Calculated properties

* iron monoantimonide in Cmcm: LAK net spin moment 0.00 μB/atom
* FeCoAgPb in F4̄3m: DFT-PBE net spin moment 1.08 μB/atom
* Mn₂HgTe₃ in I4̄m2, spins ferromagnetic: DFT-PBEsol net spin moment 1.64 μB/atom
* cuprous chromite in C2/m, +1% biaxial strain in the (001) plane: DFT (r2SCAN) net spin moment 0.00 μB/atom
* Ba4AuCrO6 in Cmcm: PBE+U net spin moment 0.00 μB/atom
* Pb₂RuTaO₆ in P4/mmm, +1% uniaxial strain along [001]: DFT (LDA) net spin moment 0.08 μB/atom
* spherocobaltite (cobalt carbonate), on the lattice of MnCO3: B3LYP net spin moment 0.00 μB/atom
* Fe₃Mn₆GeSi₂ in P3̄m1, -1.5% biaxial strain in the (0001) plane: DFT-PBEsol net spin moment 0.54 μB/atom